First-principles data

## cubic SiC (space group F-43m, no. 216), aluminum replacing silicon at the intrinsic stacking fault on the (111) plane, charge q = -1, vs. the same site in the bulk on the polar fault's lower-energy side
PBEsol on rescaled r²SCAN geometries (VASP) results
remark: not checked against measurements; uncertain by about 0.01 eV from the potential step across the fault
site energy ΔE in a hexagonal (h) stacking environment, 0.3 Å from the centre of the planar defect towards the cation-terminated face: 0.043 eV
relative energy of the site in a hexagonally stacked layer 2.2 Å from the fault centre towards the anion-terminated face: -0.030 eV

## cubic Si (space group Fd-3m, no. 227), interstitial potassium at an intrinsic stacking fault on the (111) plane, charge state +1, relative to its most stable bulk site
r²SCAN (VASP) results
remark: not checked against measurements
site energy ΔE for 6-fold Si coordination, 1.6 Å from the central plane of the planar defect: -1.604 eV
site energy ΔE for 10-fold Si coordination, 4.3 Å from the central plane of the planar defect: -0.007 eV
site energy ΔE for 10-fold Si coordination, 5.1 Å from the central plane of the planar defect: -0.006 eV
site energy ΔE for 3-fold Si coordination, 9.9 Å from the central plane of the planar defect: 0.486 eV
site energy ΔE for 10-fold Si coordination, 10.6 Å from the central plane of the planar defect: 0.000 eV